First-principles data

DFT-PBEsol run on lead in silver at −0.3 GPa and 295 °C (remark: positive pressure is hydrostatic tension) finished: ΔV_rel(solute) = 8.71 Å3, effective attempt frequency = 1.63 THz
VASP (PBE) run on antimony in silver at −0.2 GPa and 290 °C (remark: positive pressure is hydrostatic tension) finished: ΔV_rel(solute) = 7.69 Å3, effective attempt frequency = 1.93 THz, activation energy Q for solute diffusion = 1.25 eV, log₁₀[D_solute/(cm² s⁻¹)] = -13.14